Relaxed structures from a DFT study of interstitial H near the interface of SiO2 on Si0.5Ge0.5(001) strained to Si

They can include metastable forms and reference structures, such as a clean host or a free molecule. Learned potentials proposed many of the starting structures, and made any amorphous part.

A periodic cell (Ge44H7O69Si89, charge -1), relaxed in r2SCAN:
209
Lattice="10.8886 0 0 0 10.8886 0 0.5626 0.159 30.5215" pbc="T T T"
O 2.856 8.208 0.209
O 8.422 2.67 0.28
Si 4.457 4.178 0.522
Si 1.72 7.076 0.574
Si 3.975 9.331 0.646
Si 1.334 1.262 0.683
Si 7.324 1.552 0.79
Si 9.468 3.813 0.839
Si 7.51 7.355 0.753
Si 9.154 9.107 0.751
Si 2.856 5.392 1.829
Ge 0.155 8.22 1.949
Si 2.835 0.019 1.986
Ge 5.747 2.847 2.015
Si 8.322 5.511 2.002
Ge 5.647 8.233 1.962
Si 8.314 10.828 2.137
Ge 0.141 2.662 2.164
Ge 4.243 1.427 3.332
Ge 4.23 6.76 3.301
Si 1.575 4.104 3.376
Ge 9.726 6.806 3.43
Si 1.516 9.559 3.403
Si 7.039 4.172 3.474
Si 6.904 9.565 3.494
Ge 9.662 1.285 3.554
Si 2.897 8.184 4.726
Si 2.914 2.783 4.781
Si 8.348 2.776 4.848
Ge 0.199 5.409 4.836
Ge 5.576 5.441 4.837
Si 8.327 8.204 4.803
Ge 5.545 0.035 4.854
Ge 0.178 10.815 4.918
Ge 1.574 1.395 6.216
Ge 6.982 1.409 6.239
Si 4.212 4.097 6.24
Si 9.689 4.082 6.249
Ge 1.587 6.833 6.205
Ge 6.991 6.836 6.226
Si 4.172 9.528 6.203
Si 9.635 9.503 6.269
Si 2.882 5.438 7.639
Si 8.321 5.419 7.617
Ge 0.167 8.182 7.638
Ge 5.59 8.232 7.626
Si 2.858 10.865 7.622
Si 8.305 10.881 7.639
Ge 0.179 2.754 7.658
Ge 5.604 2.784 7.655
Ge 4.198 1.369 9.013
Ge 9.665 6.781 9.03
Si 1.525 9.543 9.043
Si 6.961 9.564 9.049
Ge 9.647 1.365 9.061
Si 1.56 4.097 9.051
Si 7 4.109 9.058
Ge 4.215 6.828 9.055
Si 2.9 2.758 10.441
Si 8.309 8.183 10.39
Si 8.316 2.767 10.473
Ge 5.614 5.435 10.466
Ge 11.044 5.396 10.456
Si 2.862 8.223 10.452
Ge 5.564 10.903 10.45
Ge 11.034 10.856 10.472
Ge 1.57 1.373 11.848
Si 9.602 9.496 11.813
Ge 6.922 1.417 11.88
Si 4.229 4.09 11.862
Si 9.669 4.082 11.886
Ge 1.544 6.798 11.852
Ge 7.014 6.831 11.867
Si 4.176 9.585 11.857
Ge 10.955 8.134 13.215
Ge 5.588 8.255 13.202
Si 8.227 10.815 13.177
Ge 11.076 2.739 13.261
Si 2.916 5.426 13.256
Si 8.344 5.431 13.288
Si 2.868 10.903 13.32
Ge 5.564 2.815 13.372
Ge 9.613 1.26 14.503
Ge 4.275 6.858 14.631
Si 1.456 9.464 14.557
Si 1.595 4.087 14.653
Si 7.021 4.166 14.747
Si 6.916 9.547 14.673
Ge 4.172 1.415 14.819
Ge 9.634 6.795 14.769
Si 10.928 10.731 15.874
Si 8.378 2.67 15.959
Si 2.799 8.179 15.959
Ge 11.126 5.393 16.087
Ge 5.819 5.72 16.141
Si 8.239 8.232 16.101
Si 3.018 3.005 16.226
Ge 5.621 10.908 16.166
O 1.056 0.889 16.619
Si 10.071 3.623 17.25
Si 3.97 9.632 17.329
Si 7.316 1.183 17.418
Si 4.233 4.605 17.371
Si 1.826 6.589 17.388
Si 9.422 9.753 17.366
O 2.289 2.669 17.713
Si 0.793 2.019 17.753
Ge 6.924 7.19 17.824
O 3.063 5.642 17.901
O 8.409 10.942 17.911
H 3.051 10.589 18.006
H 9.611 4.032 18.588
O 6.812 2.032 18.713
O 5.008 3.985 18.661
O 1.096 7.206 18.702
O 9.989 8.959 18.683
Si 5.287 8.58 18.885
O 11.224 1.256 19.099
Si 6.309 3.401 19.42
Si 10.63 7.67 19.445
O 7.525 4.486 19.479
O 9.585 6.417 19.474
Si 8.01 6.032 19.724
O 5.891 9.863 19.732
O 4.614 7.576 19.994
Si 10.921 1.267 20.69
O 5.833 3.046 20.899
O 11.052 8.148 20.922
O 9.323 1.216 21.021
Si 5.612 10.396 21.249
O 4.592 0.757 21.335
O 0.672 2.626 21.251
O 7.796 6.326 21.317
O 0.681 10.787 21.285
O 3.26 2.985 21.549
Si 4.506 7.647 21.619
Si 4.698 2.315 21.787
O 7.011 10.929 21.82
Si 10.894 9.436 21.891
O 1.601 4.977 22.027
O 2.993 7.286 22.038
Si 8.569 0.258 22.111
O 4.965 9.146 22.061
O 9.3 9.704 22.053
Si 1.797 3.358 22.151
O 5.462 6.553 22.297
Si 6.941 6.056 22.693
Si 2.341 6.102 22.939
O 6.965 4.487 23.107
O 5.207 2.486 23.312
O 0.681 9.133 23.307
O 8.725 0.905 23.568
O 1.574 2.797 23.641
O 3.514 5.322 23.719
O 1.369 6.732 24.049
O 7.414 6.904 23.981
Si 6.206 3.472 24.14
H 2.037 3.196 24.39
O 9.834 7.478 24.41
Si 0.457 8.002 24.45
Si 8.11 1.176 25.037
O 7.242 2.545 24.963
O 5.365 4.36 25.188
Si 8.47 7.154 25.191
Si 3.948 5.141 25.268
O 7.199 10.808 25.508
O 2.787 4.12 25.82
O 0.76 8.622 25.886
H 2.096 10.772 25.883
O 9.394 1.403 25.997
O 8.668 5.801 26.077
O 3.97 6.505 26.067
O 8.089 8.415 26.125
O 5.517 8.821 26.382
Si 6.947 9.515 26.492
O 0.894 2.531 26.699
Si 1.856 9.555 26.674
O 3.153 8.712 26.922
Si 10.246 2.183 27.119
Si 2.142 3.456 27.138
Si 4.524 7.681 27.137
O 9.539 3.606 27.384
Si 9.092 5.158 27.499
O 5.951 6.649 27.584
O 3.281 2.549 27.827
O 5.543 4.012 27.895
O 7.116 10.128 28.005
O 10.353 6.022 28.09
O 1.105 10.038 28.056
O 1.726 4.633 28.162
O 5.503 1.359 28.256
O 10.313 1.203 28.414
Si 4.734 2.756 28.496
O 7.86 5.153 28.537
Si 6.247 5.382 28.473
H 4.171 7.592 28.565
Si 6.285 0.17 29.021
Si 0.687 5.51 29.022
Si 11.024 10.787 29.078
O 1.508 6.707 29.746
O 9.933 9.749 29.707
H 7.76 7.284 29.848
O 5.205 10.169 29.848
O 7.314 0.898 30.032
O 4.529 3.096 30.081
O 10.919 4.54 30.132
O 5.755 5.429 30.065
H 2.48 2.315 30.202
O 0.937 0.365 30.412

A periodic cell (Ge44H7O69Si89, net moment 1 μB), relaxed in r2SCAN:
209
Lattice="10.8886 0 0 0 10.8886 0 0.5626 0.159 30.5215" pbc="T T T"
Si 4.321 8.725 0.017
O 2.771 8.196 0.113
O 8.388 2.659 0.255
Si 4.385 4.152 0.576
Si 1.657 7.08 0.586
Si 1.383 1.176 0.702
Si 7.273 1.54 0.734
Si 9.477 3.751 0.838
Si 7.529 7.319 0.815
Si 9.148 9.092 0.752
Si 2.794 5.39 1.849
Ge 5.716 2.817 2.017
Si 8.355 5.468 2.031
Ge 0.142 8.239 1.984
Ge 5.615 8.23 1.977
Si 8.27 10.821 2.096
Si 2.839 10.898 2.096
Ge 0.148 2.591 2.169
Ge 4.189 6.755 3.306
Ge 4.219 1.439 3.383
Si 1.535 4.083 3.393
Si 1.504 9.557 3.445
Ge 9.62 1.255 3.546
Si 7.021 4.147 3.471
Ge 9.722 6.804 3.454
Si 6.871 9.581 3.486
Si 2.886 2.798 4.821
Ge 5.555 5.431 4.828
Si 2.872 8.167 4.757
Si 8.294 8.203 4.801
Ge 5.527 0.035 4.879
Si 8.322 2.755 4.855
Ge 0.178 5.397 4.863
Ge 0.133 10.805 4.939
Ge 1.543 1.385 6.225
Ge 1.573 6.812 6.234
Ge 6.967 6.826 6.224
Si 4.155 9.515 6.219
Ge 6.969 1.394 6.263
Si 4.198 4.103 6.263
Si 9.662 4.064 6.258
Si 9.602 9.486 6.289
Si 8.297 5.408 7.621
Ge 5.574 8.217 7.638
Si 2.834 10.854 7.63
Ge 0.156 2.743 7.673
Ge 5.587 2.775 7.668
Si 2.873 5.432 7.67
Ge 0.144 8.166 7.652
Si 8.287 10.867 7.664
Ge 4.177 1.357 9.02
Ge 9.644 6.763 9.04
Ge 9.633 1.351 9.079
Si 1.545 4.08 9.065
Si 6.984 4.099 9.069
Ge 4.205 6.821 9.079
Si 1.507 9.53 9.054
Si 6.944 9.547 9.066
Si 8.295 8.167 10.404
Si 2.884 2.742 10.455
Si 8.302 2.757 10.483
Ge 5.602 5.421 10.484
Ge 11.028 5.38 10.464
Si 2.849 8.215 10.466
Ge 11.022 10.843 10.488
Ge 5.544 10.891 10.457
Si 9.592 9.479 11.826
Ge 1.559 1.357 11.866
Ge 6.908 1.403 11.882
Si 4.218 4.071 11.876
Si 9.66 4.066 11.897
Ge 1.535 6.778 11.853
Ge 7.005 6.815 11.883
Si 4.164 9.575 11.872
Ge 10.953 8.112 13.219
Ge 5.581 8.244 13.212
Si 8.211 10.802 13.18
Ge 11.065 2.725 13.277
Si 2.903 5.41 13.264
Si 8.338 5.414 13.3
Si 2.859 10.889 13.337
Ge 5.556 2.792 13.383
Ge 9.595 1.242 14.51
Ge 4.263 6.847 14.633
Si 1.452 9.438 14.563
Si 1.587 4.073 14.667
Si 6.91 9.538 14.683
Ge 4.168 1.394 14.837
Si 7.015 4.144 14.753
Ge 9.639 6.775 14.773
Si 10.928 10.715 15.867
Si 8.369 2.652 15.976
Si 2.796 8.162 15.976
Ge 11.122 5.378 16.108
Ge 5.81 5.705 16.128
Si 8.265 8.235 16.09
Si 3.016 2.989 16.233
Ge 5.61 10.881 16.192
O 1.079 0.89 16.557
Si 10.074 3.597 17.261
Si 7.311 1.159 17.432
Si 4.227 4.597 17.369
Si 1.825 6.575 17.406
Si 3.97 9.593 17.371
Si 9.438 9.749 17.384
Si 0.799 1.985 17.72
O 2.292 2.641 17.724
Ge 6.944 7.175 17.778
O 3.064 5.631 17.922
O 8.408 10.923 17.927
H 3.055 10.542 18.064
O 5.013 3.968 18.649
H 9.644 3.983 18.616
O 6.808 2.003 18.737
O 1.113 7.206 18.728
O 9.994 8.955 18.712
Si 5.339 8.541 18.895
O 11.213 1.152 19.027
Si 6.321 3.398 19.399
O 7.544 4.472 19.438
O 9.598 6.403 19.473
Si 10.637 7.66 19.458
Si 8.014 6.025 19.66
O 5.936 9.835 19.738
O 4.77 7.505 20.045
Si 10.927 1.202 20.615
O 5.85 3.098 20.898
O 9.337 1.148 20.984
O 11.041 8.119 20.956
O 0.675 2.583 21.125
O 7.745 6.341 21.246
Si 5.644 10.39 21.237
O 4.654 0.774 21.302
O 0.71 10.756 21.259
O 3.257 2.949 21.519
Si 4.567 7.649 21.651
Si 4.717 2.33 21.751
O 1.573 4.955 21.838
Si 10.942 9.422 21.91
O 7.046 10.87 21.855
Si 1.77 3.338 22.033
O 3.037 7.254 21.989
Si 8.6 0.243 22.122
O 4.937 9.178 22.061
O 9.364 9.705 22.174
O 5.517 6.648 22.486
Si 7.023 6.102 22.684
Si 2.312 6.045 22.78
O 7.016 4.537 23.126
O 5.22 2.517 23.283
O 0.798 9.139 23.307
O 8.734 0.985 23.543
O 1.471 2.834 23.537
O 3.444 5.177 23.55
O 1.327 6.647 23.904
O 7.705 6.955 23.882
Si 6.22 3.501 24.099
H 1.937 3.227 24.282
Si 0.674 8.016 24.461
O 10.027 7.71 24.773
Si 8.103 1.215 25.004
O 7.215 2.571 24.97
O 5.347 4.397 25.13
Si 3.907 5.115 25.086
Si 8.583 7.198 25.219
O 7.208 10.807 25.431
O 3.985 6.612 25.68
O 2.762 4.206 25.796
O 1.383 8.538 25.799
O 9.342 1.424 26.021
O 8.71 5.79 26.028
O 5.448 8.828 26.116
O 7.967 8.357 26.181
H 2.817 10.557 26.333
Si 6.884 9.545 26.403
O 0.782 2.68 26.637
Si 4.563 7.639 26.79
Si 2.166 9.387 26.931
Si 10.191 2.211 27.14
Si 2.053 3.563 27.097
O 9.391 3.583 27.494
Si 8.989 5.159 27.495
O 3.314 8.374 27.53
O 3.131 2.607 27.824
O 5.475 6.738 27.783
O 5.323 4.112 27.854
O 6.872 10.13 27.925
O 1.65 4.775 28.077
O 1.127 9.896 28.066
O 5.412 1.457 28.173
O 10.202 6.016 28.175
O 10.411 1.154 28.358
O 7.635 5.306 28.359
Si 4.591 2.808 28.48
Si 6.038 5.413 28.515
Si 6.162 0.262 28.969
Si 0.593 5.52 29.045
Si 11.063 10.731 29.075
H 5.569 8.008 29.596
O 9.936 9.733 29.694
O 1.38 6.72 29.784
O 7.277 0.949 29.914
H 7.771 7.227 29.913
O 5.045 10.375 29.863
O 4.466 3.115 30.068
O 10.926 4.445 30.105
O 5.684 5.417 30.108
H 2.501 2.251 30.232
O 1 0.297 30.384

A periodic cell (Ge44H7O69Si89, net moment 1 μB), relaxed in r2SCAN:
209
Lattice="10.8886 0 0 0 10.8886 0 0.5626 0.159 30.5215" pbc="T T T"
Si 3.906 4.381 0.136
O 8.335 2.672 0.243
O 2.84 8.146 0.161
Si 1.671 7.074 0.625
Si 3.917 9.315 0.63
Si 1.343 1.271 0.729
Si 7.207 1.574 0.738
Si 7.485 7.36 0.742
Si 9.117 9.132 0.746
Si 9.415 3.782 0.818
Ge 5.608 8.229 1.943
Ge 5.614 2.821 2.018
Si 2.808 5.409 1.975
Si 8.282 5.497 1.978
Ge 0.103 8.243 1.989
Si 2.805 10.875 2.02
Si 8.232 10.851 2.124
Ge 0.07 2.635 2.171
Ge 4.211 1.383 3.373
Si 1.503 4.062 3.419
Si 6.967 4.149 3.434
Ge 4.221 6.781 3.35
Ge 9.679 6.781 3.43
Si 1.477 9.553 3.44
Si 6.861 9.552 3.489
Ge 9.591 1.276 3.562
Si 2.867 2.745 4.807
Si 2.86 8.182 4.766
Si 8.284 8.185 4.804
Si 8.285 2.771 4.851
Ge 0.145 5.396 4.861
Ge 5.559 5.426 4.853
Ge 0.12 10.812 4.931
Ge 5.518 10.887 4.893
Ge 1.523 1.375 6.241
Si 4.175 4.08 6.241
Ge 1.549 6.813 6.222
Ge 6.961 6.822 6.244
Si 4.136 9.51 6.244
Ge 6.945 1.396 6.255
Si 9.634 4.067 6.263
Si 9.591 9.484 6.276
Si 8.286 5.408 7.637
Ge 11.019 8.169 7.649
Si 2.817 10.853 7.646
Ge 11.023 2.741 7.673
Ge 5.564 2.772 7.667
Si 2.852 5.419 7.65
Ge 5.558 8.207 7.651
Si 8.272 10.866 7.653
Ge 4.162 1.358 9.027
Ge 9.635 6.767 9.044
Ge 9.616 1.347 9.077
Si 1.527 4.079 9.06
Si 6.965 4.093 9.07
Ge 4.185 6.803 9.072
Si 1.491 9.525 9.06
Si 6.931 9.548 9.062
Si 8.283 8.17 10.404
Si 2.868 2.745 10.456
Si 8.287 2.754 10.482
Ge 5.585 5.415 10.485
Ge 11.019 5.382 10.464
Si 2.837 8.206 10.462
Ge 11.006 10.842 10.489
Ge 5.535 10.892 10.457
Si 9.579 9.48 11.828
Ge 1.545 1.357 11.864
Ge 6.897 1.402 11.884
Si 4.204 4.069 11.878
Si 9.648 4.065 11.892
Ge 1.525 6.777 11.856
Ge 6.991 6.814 11.877
Si 4.154 9.57 11.865
Ge 10.944 8.114 13.217
Ge 5.572 8.245 13.208
Si 8.201 10.804 13.182
Ge 11.053 2.727 13.274
Si 2.895 5.412 13.265
Si 8.327 5.415 13.294
Si 2.85 10.887 13.331
Ge 5.545 2.792 13.383
Ge 9.588 1.245 14.51
Ge 4.257 6.848 14.63
Si 1.444 9.44 14.561
Si 1.577 4.074 14.662
Si 7.006 4.145 14.75
Si 6.9 9.539 14.681
Ge 4.159 1.391 14.833
Ge 9.63 6.776 14.768
Si 10.924 10.719 15.865
Si 8.361 2.656 15.973
Si 2.792 8.165 15.971
Ge 11.115 5.383 16.102
Ge 5.805 5.708 16.126
Si 8.259 8.238 16.085
Si 3.012 2.993 16.225
Ge 5.602 10.882 16.19
O 1.075 0.892 16.559
Si 10.068 3.602 17.253
Si 7.304 1.161 17.429
Si 4.224 4.597 17.364
Si 1.822 6.577 17.396
Si 3.965 9.592 17.372
Si 9.432 9.752 17.379
Si 0.796 1.996 17.714
O 2.289 2.649 17.716
Ge 6.941 7.18 17.773
O 3.06 5.631 17.914
O 8.402 10.925 17.922
H 3.048 10.542 18.064
O 5.007 3.966 18.645
H 9.645 3.986 18.611
O 6.803 2.003 18.735
O 1.113 7.212 18.716
O 9.991 8.958 18.705
Si 5.337 8.544 18.897
O 11.209 1.18 19.029
Si 6.319 3.401 19.393
O 7.543 4.474 19.42
Si 10.638 7.663 19.448
O 9.601 6.404 19.457
Si 8.017 6.025 19.645
O 5.934 9.841 19.735
O 4.774 7.507 20.047
Si 10.935 1.217 20.618
O 5.856 3.105 20.896
O 11.049 8.121 20.943
O 9.347 1.157 20.99
O 0.685 2.591 21.147
O 7.752 6.339 21.23
Si 5.654 10.392 21.239
O 0.724 10.762 21.236
O 4.67 0.779 21.313
O 3.27 2.955 21.527
Si 4.579 7.649 21.655
Si 4.731 2.337 21.757
O 7.063 10.861 21.849
O 1.591 4.956 21.878
Si 10.963 9.428 21.893
O 3.052 7.252 22
Si 8.614 0.241 22.122
Si 1.786 3.337 22.055
O 4.95 9.178 22.062
O 9.388 9.708 22.169
O 5.534 6.647 22.483
Si 7.04 6.1 22.672
Si 2.334 6.051 22.811
O 7.038 4.535 23.116
O 5.234 2.53 23.287
O 0.844 9.153 23.278
O 8.744 0.976 23.546
O 1.501 2.823 23.558
O 3.469 5.2 23.591
O 1.348 6.667 23.927
O 7.734 6.954 23.86
Si 6.244 3.507 24.1
H 1.975 3.208 24.302
Si 0.698 8.05 24.448
O 10.041 7.77 24.731
Si 8.121 1.216 25.009
O 7.233 2.57 24.967
O 5.391 4.412 25.138
Si 3.945 5.118 25.123
Si 8.618 7.214 25.189
O 7.231 10.808 25.45
O 2.818 4.18 25.821
O 4.027 6.598 25.755
O 1.392 8.587 25.786
O 9.368 1.45 26.009
O 8.795 5.81 25.993
O 7.979 8.346 26.162
O 5.459 8.835 26.159
H 2.838 10.591 26.347
Si 6.91 9.537 26.413
O 0.842 2.637 26.643
Si 4.57 7.658 26.855
Si 2.173 9.421 26.93
Si 10.224 2.234 27.124
Si 2.089 3.552 27.118
O 9.459 3.629 27.466
Si 9.038 5.199 27.473
O 3.297 8.396 27.541
O 3.173 2.636 27.89
O 5.389 4.098 27.874
O 5.467 6.8 27.902
O 6.944 10.096 27.941
O 1.593 4.778 28.031
O 5.421 1.368 28.14
O 1.117 9.931 28.052
O 10.213 6.071 28.203
O 7.667 5.352 28.303
O 10.39 1.189 28.359
Si 4.674 2.761 28.481
Si 6.08 5.433 28.525
Si 6.173 0.189 28.973
Si 0.599 5.527 29.054
Si 11.072 10.78 29.064
H 3.409 4.965 29.692
O 9.957 9.786 29.708
O 1.414 6.698 29.819
H 7.741 7.3 29.833
O 5.093 10.202 29.815
O 7.233 0.911 29.954
O 4.687 2.977 30.1
O 10.91 4.447 30.101
O 5.781 5.407 30.129
O 1.05 0.38 30.332
H 2.526 2.39 30.333

A periodic cell (Ge44H7O69Si89, net moment 1 μB), relaxed in r2SCAN:
209
Lattice="10.8886 0 0 0 10.8886 0 0.5626 0.159 30.5215" pbc="T T T"
Si 1.349 7.272 0.227
O 8.41 2.702 0.291
Si 1.334 1.296 0.697
Si 7.306 1.556 0.719
Si 4.476 4.035 0.661
Si 9.454 3.85 0.83
O 2.02 5.892 0.763
Si 7.522 7.355 0.753
Si 9.12 9.142 0.752
Si 4.638 10.044 0.927
Si 2.838 0.091 2.031
Si 2.906 5.197 1.961
Si 8.321 5.523 2.026
Ge 5.67 8.208 1.984
Ge 0.11 8.282 1.957
Ge 5.792 2.751 2.089
Si 8.242 10.829 2.099
Ge 0.116 2.677 2.162
Ge 4.187 6.756 3.296
Ge 4.227 1.444 3.437
Ge 9.74 6.809 3.441
Si 1.528 9.565 3.392
Ge 9.612 1.287 3.521
Si 1.55 4.028 3.487
Si 7.04 4.175 3.496
Si 6.928 9.534 3.53
Si 2.886 8.185 4.739
Ge 5.564 5.453 4.838
Si 8.357 8.199 4.843
Si 2.91 2.771 4.9
Si 8.341 2.774 4.867
Ge 0.187 5.405 4.87
Ge 0.159 10.827 4.887
Ge 5.55 10.892 4.883
Ge 1.587 6.828 6.225
Ge 6.995 6.825 6.239
Si 4.17 9.508 6.228
Ge 1.55 1.356 6.257
Ge 6.98 1.398 6.256
Si 4.222 4.12 6.286
Si 9.681 4.07 6.276
Si 9.657 9.51 6.288
Si 8.313 5.404 7.637
Ge 5.593 8.215 7.644
Si 2.851 10.836 7.65
Ge 0.174 2.742 7.683
Ge 5.608 2.777 7.676
Si 2.886 5.448 7.673
Ge 0.177 8.182 7.658
Si 8.313 10.877 7.654
Ge 4.193 1.359 9.022
Ge 9.664 6.773 9.036
Ge 9.647 1.355 9.086
Si 1.563 4.087 9.066
Si 7.002 4.095 9.082
Ge 4.223 6.824 9.086
Si 1.532 9.523 9.079
Si 6.966 9.555 9.057
Si 8.311 8.172 10.401
Si 2.901 2.746 10.456
Si 8.319 2.756 10.494
Ge 5.616 5.419 10.487
Ge 11.043 5.385 10.462
Si 2.871 8.21 10.483
Ge 11.037 10.843 10.493
Ge 5.565 10.894 10.455
Si 9.606 9.478 11.828
Ge 1.574 1.36 11.865
Ge 6.925 1.401 11.887
Si 4.234 4.071 11.879
Si 9.677 4.069 11.899
Ge 1.549 6.775 11.861
Ge 7.021 6.816 11.879
Si 4.187 9.577 11.874
Ge 10.962 8.108 13.221
Ge 5.598 8.242 13.211
Si 8.23 10.801 13.184
Ge 11.08 2.725 13.276
Si 2.916 5.405 13.267
Si 8.352 5.414 13.299
Si 2.875 10.889 13.334
Ge 5.574 2.793 13.383
Ge 9.614 1.243 14.514
Ge 4.275 6.845 14.628
Si 1.462 9.439 14.557
Si 1.599 4.069 14.668
Si 6.928 9.533 14.679
Ge 4.184 1.395 14.828
Si 7.033 4.143 14.755
Ge 9.65 6.77 14.779
Si 10.941 10.711 15.871
Si 8.386 2.651 15.981
Si 2.802 8.159 15.966
Ge 11.133 5.369 16.112
Ge 5.819 5.701 16.123
Si 8.269 8.227 16.094
Si 3.032 2.986 16.224
Ge 5.628 10.882 16.175
O 1.094 0.872 16.579
Si 10.096 3.582 17.273
Si 3.975 9.606 17.341
Si 7.323 1.151 17.426
Si 4.237 4.592 17.362
Si 1.835 6.573 17.401
Si 9.447 9.74 17.382
Si 0.829 1.976 17.736
O 2.319 2.637 17.718
Ge 6.934 7.174 17.776
O 3.075 5.627 17.913
O 8.421 10.918 17.924
H 3.065 10.558 18.036
O 5.014 3.958 18.644
H 9.669 3.97 18.629
O 6.804 1.985 18.73
O 1.121 7.198 18.725
O 10.007 8.949 18.71
Si 5.312 8.545 18.872
O 0.395 1.163 19.067
Si 6.323 3.383 19.388
O 7.549 4.454 19.409
O 9.599 6.39 19.443
Si 10.641 7.645 19.45
Si 8.015 6.008 19.632
O 5.923 9.823 19.727
O 4.67 7.531 20
Si 10.946 1.182 20.644
O 9.341 1.119 20.938
O 5.858 3.082 20.891
O 11.033 8.087 20.955
O 0.674 2.547 21.221
O 7.746 6.316 21.216
Si 5.627 10.377 21.227
O 4.64 0.763 21.299
O 0.7 10.72 21.291
O 3.267 2.95 21.526
Si 4.515 7.643 21.612
Si 4.724 2.319 21.749
O 7.028 10.872 21.833
O 1.587 4.922 21.946
Si 10.907 9.383 21.914
O 3 7.244 22.009
O 4.921 9.159 22.045
Si 8.589 0.224 22.075
Si 1.792 3.304 22.1
O 9.323 9.67 22.125
O 5.473 6.601 22.376
Si 6.979 6.098 22.632
Si 2.331 6.036 22.855
O 6.987 4.551 23.13
O 5.229 2.505 23.279
O 0.705 9.089 23.338
O 8.762 0.976 23.486
O 1.562 2.775 23.607
O 3.492 5.228 23.645
O 7.606 7.021 23.805
O 1.355 6.64 23.983
Si 6.224 3.489 24.102
H 2.011 3.202 24.345
Si 0.596 7.967 24.494
O 9.967 7.546 24.752
Si 8.117 1.187 24.943
O 7.252 2.556 24.931
O 5.357 4.332 25.181
Si 3.942 5.103 25.184
Si 8.475 7.162 25.16
O 7.192 10.778 25.314
O 4.087 6.567 25.845
O 2.762 4.205 25.854
O 8.44 5.717 25.914
O 1.222 8.535 25.855
O 9.357 1.353 25.972
O 7.936 8.352 26.131
O 5.428 8.86 26.225
H 2.727 10.541 26.223
Si 6.889 9.571 26.362
O 0.703 2.763 26.68
Si 4.536 7.689 26.926
Si 2.079 9.416 26.905
Si 10.113 2.214 27.108
Si 1.995 3.615 27.151
O 9.186 3.519 27.394
Si 8.788 5.093 27.369
O 3.219 8.419 27.527
O 6.982 10.267 27.83
O 3.044 2.648 27.921
O 5.125 4.251 27.923
O 10.043 5.949 27.93
O 5.405 1.536 28.106
O 1.581 4.865 28.083
O 5.374 6.906 28.083
O 1.102 9.999 28.057
O 7.502 5.3 28.317
O 10.337 1.207 28.364
Si 4.541 2.848 28.505
Si 5.934 5.482 28.624
Si 6.259 0.379 28.875
Si 11.285 5.605 28.901
Si 11.031 10.807 29.075
O 0.937 6.995 29.51
O 9.929 9.791 29.703
O 7.352 1.119 29.803
O 5.258 10.379 29.807
H 7.765 7.236 29.856
O 10.785 4.585 30.04
O 4.544 3.031 30.117
H 2.46 2.386 30.247
O 5.716 5.37 30.233
H 2.948 8.349 30.226
O 0.987 0.391 30.368
